Simulation summary

r2SCAN meta-GGA gives Co at the (11-23)[1-100] symmetric tilt grain boundary in hcp Ru (most stable site, one solute atom per 0.83 nm²) a distance from the Co solute to the nearest Ru atom of 2.42 Å, a Q_Bader(Co solute) of 0.21 e, an atomic magnetic moment of the Co solute, Hirshfeld partitioning of 1.76 Bohr magnetons and a Voronoi volume of the Co solute of 13.8 Å^3.